DFT results

With r²SCAN+rVV10, we obtain for Pd(111) on Hf-ended SrHfO3(101) (orthorhombic perovskite structure) a spacing of 2.16 Å.
Calculations on the Rh(111)–Al2O3(11−20) (corundum structure) interface with r²SCAN+rVV10 yield a spacing of 1.95 Å.
Calculations on the Co(0001)–WO3(001) (monoclinic tungsten trioxide type) interface with r²SCAN+rVV10 yield a spacing of 1.40 Å.
With r²SCAN+rVV10, we obtain for the Cu(111)–MgTiO3(0001) (ilmenite type) interface a spacing of 2.28 Å.
With r²SCAN+rVV10, we obtain for the Ru(0001)–Li2O(110) (antifluorite type) interface a spacing of 2.31 Å.
Calculations on the Ni(001)–ZrO2-ended BaZrO3(001) (cubic perovskite type) interface with r²SCAN+rVV10 yield a spacing of 1.98 Å.
Calculations on the Pd(111)–Bi2O3(−101) (bismite type) interface with r²SCAN+rVV10 yield a spacing of 2.07 Å.
Calculations on the Au(001)–Al2O3(01−12) (corundum structure) interface with r²SCAN+rVV10 yield a spacing of 2.29 Å.
Calculations on the Cu(111)–Y2Si2O7(110) (thortveitite type) interface with r²SCAN+rVV10 yield a spacing of 2.10 Å.
Calculations on the Cu(111)–SrF2(111) (fluorite type) interface with r²SCAN+rVV10 yield a spacing of 2.42 Å.
With r²SCAN+rVV10, we obtain for Zn(0001) on La2SiO5(−101) (X1 oxyorthosilicate structure) a spacing of 2.30 Å.
Calculations on Pt3Sn(111) on WO3(001) (monoclinic tungsten trioxide structure) with r²SCAN+rVV10 yield a spacing of 2.06 Å.
Calculations on Au(111) on LaAlO3(11−20) (rhombohedral perovskite structure) with r²SCAN+rVV10 yield a spacing of 2.24 Å.
With r²SCAN+rVV10, we obtain for the In(101)–CaO(001) (rock salt type) interface a spacing of 2.78 Å.
Calculations on the In(101)–Nb2O5(111) (B-type pentoxide type) interface with r²SCAN+rVV10 yield a spacing of 2.11 Å.
Calculations on the Cu(111)–BeO(10−10) (wurtzite type) interface with r²SCAN+rVV10 yield a spacing of 2.31 Å.